Q: What does r²SCAN+rVV10 give for MgCdIn4O8 in No. 216?
A: The E_f is -1.96 eV atom⁻¹.

Task: estimate the MS1 result for CsAgHgSe2 in No. 119.
Answer: E_f -0.55 eV atom⁻¹

Q: What does r2SCAN meta-GGA give for LaYNb2O8 in No. 82?
A: The E_f is -3.43 eV atom⁻¹.

Task: estimate the HSE06 hybrid DFT result for Mg2NiAu4 in I4/mmm.
Answer: E_f -0.32 eV atom⁻¹

Q: What does PET-OMat-S (machine-learned potential) give for Rb2AuI in No. 123?
A: The E_f is -0.92 eV atom⁻¹.

Task: estimate the r²SCAN+D3(BJ) result for Y3BiS4Se2 in No. 6.
Answer: E_f -1.86 eV atom⁻¹

Q: What does DFT (PBEsol) give for Ti4PdAg3 in No. 123?
A: The E_f is -0.11 eV atom⁻¹.

Task: estimate the PET-OMat-S (machine-learned potential) result for HfAlC2 in No. 123.
Answer: E_f -0.12 eV atom⁻¹

Task: estimate the SCAN result for W2S3Te in Imm2 (remark: doubtful: it includes the strain energy of another functional's geometry).
Answer: E_f -0.61 eV atom⁻¹

Task: estimate the r²SCAN+D3(BJ) result for SnTiPtSe6 in No. 146.
Answer: E_f -0.66 eV atom⁻¹

Q: What does DFT (PBEsol) give for Ca2Al2S5 in Ima2?
A: The E_f is -1.54 eV atom⁻¹.

Task: estimate the HSE06 hybrid DFT result for Ti2NiAg in No. 123 (remark: doubtful: it includes the strain energy of another functional's geometry).
Answer: E_f 0.00 eV atom⁻¹

Q: What does DFT-LDA give for CsHg2GaSe4 in No. 23?
A: The E_f is -0.56 eV atom⁻¹.

Q: What does r2SCAN meta-GGA give for CsTlK2I4 in P2/m?
A: The E_f is -1.59 eV atom⁻¹.

Task: estimate the SevenNet-l3i5 (machine-learned potential) result for Ti6ZrMoC4 in No. 160.
Answer: E_f -0.64 eV atom⁻¹

Q: What does r²SCAN+rVV10 give for Hf3PtS7Te in R3m?
A: The E_f is -1.33 eV atom⁻¹.

Q: What does r2SCAN meta-GGA give for MnRh2Ga in Fm-3m?
A: The E_f is -0.69 eV atom⁻¹.

Task: estimate the vdW-DF3-opt1 result for Cs2ZnPbCl6 in Fm-3m.
Answer: E_f -1.71 eV atom⁻¹

Q: What does DFT (PBEsol) give for CdGa2SiAs4 in No. 121?
A: The E_f is -0.20 eV atom⁻¹.

Q: What does r²SCAN+D3(BJ) give for Zn3Sb6SeS2 in Cm?
A: The E_f is -0.33 eV atom⁻¹.

Q: What does DFT-LDA give for Zn2Ga2O5 in R3m?
A: The E_f is -1.98 eV atom⁻¹.

Task: estimate the r²SCAN-L result for Y2Se2Te in No. 164.
Answer: E_f -1.85 eV atom⁻¹

Task: estimate the r2SCAN meta-GGA result for Ti2Te5Se in Pm (remark: doubtful: it includes the strain energy of another functional's geometry).
Answer: E_f -0.62 eV atom⁻¹

Task: estimate the WC result for Cu2NbAs2 in No. 164.
Answer: E_f -0.03 eV atom⁻¹